| crystal | symmetry | case | functional | remark | result |
|---|---|---|---|---|---|
| Rh5Ni2 | I4/mmm | - | v2-sregTM | - | magnetic moment per atom 0.2 μ_B/atom |
| SnGeSe2 | Pmmm, no. 47 | - | SCAN+rVV10 | - | cell volume per atom 24 Å^3/atom |
| Ba2Cu2NiO2Se2 | I4/mmm, no. 139 | - | MS1 | - | electronic density of states near the Fermi level (within about 0.2 eV) 0.295 states/eV per atom |
| L12 ScIr3 | Pm-3m, no. 221 | at 2 GPa | r2SCAN meta-GGA | - | electronic density of states near the Fermi level (within about 0.2 eV) 0.969 states/eV per atom; mean magnitude of the group velocity on the Fermi surface 4.137 10⁵ m/s; arithmetic mean of the Voigt and Reuss shear moduli 124.5 GPa; VRH Young's modulus 324.4 GPa; single-crystal elastic constant C11 366.1 GPa; single-crystal elastic constant C12 227.9 GPa |
| Ti2Ni2Zn3 | C2/m | on the lattice of Hf2Ni2Zn3 | GGA-PBEsol | - | electronic density of states near the Fermi level (within about 0.2 eV) 0.731 states/eV per atom |
| Pd3Ni3Ge2Si2 | Cm, no. 8 | - | GGA-PBEsol | - | electronic density of states near the Fermi level (within about 0.2 eV) 0.418 states/eV per atom |
| GdPt3Ge | P4mm, no. 99 | - | PET-OMat-S (machine-learned potential) | without LO-TO splitting | highest-frequency Γ mode without LO–TO splitting 293 cm^-1 |
| FeGa3 | P4_2/mnm, no. 136 | +1.5% uniaxial strain along [100] | GLLB-SC | - | theoretical min. direct gap 1.119 eV |
| SmLa2O4Cl | P4/mmm, no. 123 | - | HSE06 hybrid DFT | - | theoretical energy gap 0.0 eV |
| BeNa2GeO4 | I-4 | on the lattice of BeAg2GeO4 | r2SCAN meta-GGA | - | arithmetic mean of the Voigt and Reuss shear moduli 45.72 GPa; VRH Young's modulus 114.8 GPa; single-crystal elastic constant C11 155.9 GPa; single-crystal elastic constant C12 39.45 GPa; single-crystal elastic constant C13 60.68 GPa |
| KBiN2 | Fd-3m, no. 227 | - | r2SCAN meta-GGA | - | theoretical energy gap 0.0 eV |
| BeTiIrGa | F-43m | - | PET-OMAD-S (machine-learned potential) | - | single-crystal elastic constant C11 177.4 GPa; single-crystal elastic constant C12 184.1 GPa; single-crystal elastic constant C44 86.83 GPa |
| CdHfF6 | R-3, no. 148 | - | r2SCAN meta-GGA | - | enthalpy of formation -3.5 eV per atom |
| BaTa7O9 | P4/mmm, no. 123 | - | OFR2 | - | theoretical energy gap 0.0 eV |
| WAs2 | C2/m, no. 12 | +2.4% biaxial strain in the (001) plane, other dimensions held | r2SCAN meta-GGA | - | electronic density of states near the Fermi level (within about 0.2 eV) 0.425 states/eV per atom; strain energy 19.96 meV atom⁻¹; mean biaxial stress (tension positive) 7.338 GPa |
| AgCdSbS4 | C2, no. 5 | C2 order | HSE06 hybrid DFT | - | theoretical energy gap 1.3 eV |
| Ag2SnSbSe4 | P2/m, no. 10 | -1.2% biaxial strain in the (001) plane | GGA-PBEsol | - | electronic density of states near the Fermi level (within about 0.2 eV) 0.213 states/eV per atom; strain energy 1.707 meV atom⁻¹; mean biaxial stress (tension positive) -1.031 GPa |
| ZnTiF6 | Fm-3m, no. 225 | at 16 GPa | evGW0@r2SCAN | - | theoretical energy gap 10.1 eV |
| W5MoN6 | P3m1, no. 156 | - | WC | - | electronic density of states near the Fermi level (within about 0.4 eV) 0.671 states/eV per atom |
| Rb2KNF6 | Fm-3m, no. 225 | - | PET-MAD-S 1.6 (machine-learned potential) | - | bulk modulus B 43 GPa |
| Nb6Mg3Ag | Amm2 | - | HSE06 hybrid DFT | - | theoretical energy gap 0.0 eV |
| Ca3CdS4 | Pmmm, no. 47 | - | HSE06 hybrid DFT | - | strong optical absorption onset E_onset at 10 μm⁻¹ 4.253 eV; reflectance R at λ = 589 nm 15.86 %; real refractive index (589 nm) 2.324; extinction coefficient κ (λ = 589 nm) 0.000; real refractive index (193 nm) 2.683; extinction coefficient κ (λ = 193 nm) 1.405 |
| V3Se | I-42m, no. 121 | - | r2SCAN+D3(BJ)-ATM | - | enthalpy of formation -0.3 eV per atom |
| Pd2NiGe4 | R-3m, no. 166 | - | HSEsol | - | electronic density of states near the Fermi level (within about 0.2 eV) 0.303 states/eV per atom |